First-principles data

YSeF [P4/nmm] / DFT-PBEsol (remark: without LO-TO splitting) / top optical phonon 307 cm⁻¹
tetragonal Al1 Ga5 Sn1 [P4/mmm, No. 123], In at the Sn position (In$_{\mathrm{Sn}}$), 1 out of 4 / DFT-PBEsol / substitution energy 0.03 eV
In2PSb [P3m1], neutral In vacancy (site 5 of 6), 36-atom cell, from the pure elements / AM05 (remark: doubtful: it includes the strain energy of another functional's geometry) / defect formation energy 1.48 eV
Ba2TiSe4 [I4/mmm], (100) surface, 4.9 Å film / DFT-PBEsol / surface energy 0.33 J/m²